Calculated properties

compound & case & method & remark & result \\
\hline
β-Si₃N₄(0001) surface with 6.0 NH₂/nm² and 6.0 NH/nm² & reaction N-SiH2(NEt2)* + NH2 → N-SiH(NEt2)* + NH3 (hydrogen abstraction by a radical; following N-H* + SiH2(NEt2)2 → N-SiH2(NEt2)* + HNEt2; the grafted Si is bonded to one NH of the surface), 1.50 nm² cell & RPBE//r2SCAN+rVV10 & not checked against measurements & activation energy from the adsorbed state -0.02 eV; barrier height measured from the separated reactants -0.09 eV; activation barrier for the reverse reaction, starting from the adsorbed products 0.97 eV; overall ΔE‡ including the desorption step (greatest rise from any state to any that follows it) 0.09 eV \\
dimer-reconstructed Si(100)-(2×1) surface with each dimer atom capped by one H & etch step (*Ge)(*Si)(*SiH)SiH + HCl(g) → (*Ge)(*SiH)SiHCl + *SiH (HCl breaking the Si-Si back bond; Ge in place of one of the site's Si neighbours), 1.18 nm² cell & RPBE//r2SCAN+rVV10 & r2SCAN+rVV10 missed its lab check on barriers; a higher saddle may lie on the way; other bonds change too & activation energy from the adsorbed state 1.51 eV; E_TS − E_separated reactants 1.65 eV; reverse reaction barrier 1.47 eV; overall activation barrier (maximum energy increase from any state to a subsequent one) 1.69 eV \\
bare TiN(100) & reaction EtOH → C2H5O* + H* (by C-H scission, on the surface's metal atoms; EtOH = ethanol), 1.16 nm² cell & RPBE//r2SCAN+rVV10 & r2SCAN+rVV10 missed its lab check on barriers & activation barrier from the adsorbed state 2.06 eV; energy of the transition state with respect to the separated reactants 2.00 eV \\
hydroxylated monoclinic ZrO2(-111), with 4.5 bridging OH per nm² & etch step HF(g) → F (on 1 Zr) + H (on 1 O) (HF splitting its H-F bond, starting over Zr and O), 1.33 nm² cell & r2SCAN+rVV10 & not checked against measurements; no saddle was found; the barrier from the intact adsorbed state is unknown & activation energy relative to the start of the reaction path 0.00 eV \\
methylated amorphous SiO2 (a model of SiOCH), with 2.8 Si-CH3 and 1.4 OH per nm² & reaction O-H* + HfI4 → O-HfI3* + HI, 1.45 nm² cell & rev-vdW-DF2//r2SCAN+rVV10 & r2SCAN+rVV10 missed its lab check on barriers; one patch of a glass that a learned potential made; the slab may have a lower form & activation barrier from the adsorbed state 0.44 eV; energy of the transition state with respect to the separated reactants -0.30 eV \\
Si0.5Ge0.5(100)-(2×1), with one H on each dimer atom & etch step (*Ge)(*GeH)(*Si)SiF + HF(g) → (*GeH)(*Si)SiF2 + *GeH (HF breaking the Si-Ge back bond), at the Si that starts bonded to F at 1.61, Si at 2.36, Ge at 2.39 and Ge at 2.46 Å, whose 2.39 Å bond breaks, 1.22 nm² cell & rev-vdW-DF2//r2SCAN+rVV10 & r2SCAN+rVV10 missed its lab check on barriers; one random arrangement of the alloy & activation energy from the adsorbed state 1.39 eV; energy of the transition state with respect to the infinitely separated reactants 1.04 eV; E_a,rev 1.58 eV \\
bare Mo(110) surface & reaction Et2S → C4H9S* + H* (by C-H scission; Et2S = diethyl sulfide), 1.12 nm² cell & rev-vdW-DF2//r2SCAN+rVV10 & r2SCAN+rVV10 missed its lab check on barriers & activation barrier from the adsorbed state 0.61 eV; energy of the transition state with respect to the separated reactants -1.51 eV \\
clean AlAs (110) & reaction Zn (adatom) + Al (top layer) → Zn (top layer) + Al (adatom) (an adatom's exchange into the top layer), 1.36 nm² cell & HSE06-D3(BJ)//r2SCAN+rVV10 & not checked against measurements & forward reaction barrier, E_a,fwd 1.62 eV; E_a,rev 0.76 eV \\
adsorbate-free Ge(100) with p(2×2) dimer buckling & reaction SiHCl3 → SiHCl2* + Cl*, 1.28 nm² cell & optB88-vdW//r2SCAN+rVV10 & r2SCAN+rVV10 missed its lab check on barriers; a lower path may exist & activation barrier from the adsorbed state 0.46 eV; energy of the transition state with respect to the separated reactants -0.07 eV \\
aminated m-HfO₂(001) with 3.8 bridging NH₂/nm² and 3.8 bridging OH/nm² & reaction O-H* + SiMe3(NMe2) → O-SiMe3* + HNMe2 (SiMe3(NMe2) = (dimethylamino)trimethylsilane), 1.06 nm² cell & optB88-vdW//r2SCAN+rVV10 & r2SCAN+rVV10 missed its lab check on barriers; a lower path may exist; the slab has a lower form & activation barrier from the adsorbed state 2.06 eV; energy of the transition state with respect to the separated reactants 1.25 eV \\
Si₄O₅N₂ with an amorphous structure & reaction Si-N + NH3 → Si-NH2 + H-N of one molecule with one Si-N bond, at one 1.71 Å bond picked as typical, with the attacked Si bonded to 4 N, and the leaving N to 3 Si at angles of 113° and 129° to the bond & r2SCAN on r2SCAN+rVV10 geometries & barely checked against measurements; a learned potential made the glass; other bonds change too; probably about 0.2 eV too low, to judge by coupled cluster on molecules; includes the molecule's move from another atom, where it may react more easily; the attacked bond doesn't fully break & ΔE‡ relative to the molecule's lowest minimum beside the bond 1.28 eV \\
bare Cu(111) surface & reaction Si(nBu)(OH)3 → C4H11O3Si* + H* (by O-H scission; Si(nBu)(OH)3 = butyltrihydroxysilane), 0.88 nm² cell & rev-vdW-DF2//r2SCAN+rVV10 & r2SCAN+rVV10 missed its lab check on barriers; crowded by its periodic images & activation barrier from the adsorbed state 0.98 eV; energy of the transition state with respect to the separated reactants 0.16 eV \\